Calculated properties

Formula, Symmetry, Case, Theory, Remark, Result
wurtzite zinc(II) oxide, -, "substitutional Pt impurity at the Zn site (PtZn), charge -1, 1 unpaired electron, off-site Pt, no free-carrier scattering, 1×10²⁰ cm⁻³, direction-averaged", PBEsol (partly with r²SCAN force constants) + T-matrix and Boltzmann transport, the same calculation in r2SCAN missed its lab check on dopants that give free carriers; the defect's scattering is probably a little low; leaves out scattering by the defect's spin or reorientation, lattice thermal conductivity at 300 K (free paths limited by boundaries to 20 nm) 7.68 W/(m K); lattice thermal conductivity at 300 K (free paths limited by boundaries to 100 nm) 11.8 W/(m K); lattice thermal conductivity at 300 K (free paths limited by boundaries to 1000 nm) 15.1 W/(m K)
α-aluminum oxide, "R3̄c, #167", "substitutional F impurity at the O site next to a substitutional Ge impurity at the Al site (FO–GeAl), charge +1, spin 1/2, about C1 symmetry, nucleus: O with 3 Al at 1.86 to 1.98 Å and 1 Ge at 2.09 Å, 2.09 Å from the atom with the most spin", r²SCAN on HSE06 geometries, this charge is never the stable one, quadrupole coupling eQVzz/h of ¹⁷O 2.52 MHz; net spin on the atom (in its Voronoi cell) 0.080 electrons
phosphorus diffusing along a symmetric Σ3 (111)[11̄0] tilt boundary in FCC iridium, -, -, DFT (PBEsol), the same calculation in r2SCAN missed its lab check, energy of the substitutional P above the most stable state of P there 0.00 eV; energy of the pair of substitutional P and a vacancy on Ir sites above the most stable state of P there 0.67 eV
"1H-WSe₂ monolayer, free-standing, with two side-by-side Se vacancies in the upper Se plane and one Nb atom", -, -, r²SCAN+rVV10, "not checked against measurements; the top is a crossing of two electronic states; from below, a trap on the path costs more to leave; leaving the opening costs more", barrier to pass through the sheet from where it lands (from above) 3.89 eV; barrier to pass through the sheet from where it lands (from below) 0.04 eV
the reaction H2* → 2 H* on Mo(321) precovered with 3.0 (CH3)3CN per nm², -, 1.67 nm² cell, harmonic transition-state theory on RPBE//rev-vdW-DF2, "the layer has a lower arrangement that the search missed; the layer rearranges into a higher form than its reference, and a lower one may exist; the search may have missed a lower arrangement of the layer", "log10 of the backward rate constant in s⁻¹ (300 °C, per site at unit coverages) -2.5; log10 of the reaction probability per collision from the gas (300 °C, if the layer doesn't block it) -5.3"
monoclinic hafnia, "P2₁/c, #14", "substitutional Os impurity at the Hf site (OsHf), charge +3, spin 1/2, about C1 symmetry, nucleus: Os with 7 O at 1.83 to 2.16 Å, part of the defect and with the most spin", HSE06 hybrid DFT, "transition-metal guests' couplings missed their lab check; much of the isotropic part may be the PAW potential's error; the PAW potential made test molecules' isotropic parts too large; the orbital term is left out, and may be large; the isotropic part lacks core polarization; in a test radical the isotropic part was over 25% off the all-electron value", isotropic ¹⁸⁹Os hyperfine coupling a -298 MHz
cubic yttria, -, "Y monovacancy next to a H interstitial defect (V_Y–Hᵢ), charge -2, C1 symmetry, local vibrational mode: the 2nd highest of 3 found about its light atoms, a bend or wag of H across its bond to O", r2SCAN meta-GGA, -, isotope shift of the harmonic wavenumber (¹⁸O in place of ¹⁶O at an O 0.97 Å from the defect's H) -1.5 cm-1
amorphous In-Ga-O with In:Ga = 1:5, -, "O atom (bonded to 1 In and 2 Ga at 1.87 to 2.12 Å), defect-free quenched configuration #6", r2SCAN meta-GGA, such values missed their lab check; a learned potential made the glass, quadrupole coupling C_Q of ¹⁷O 5.49 MHz; field-gradient asymmetry η 0.31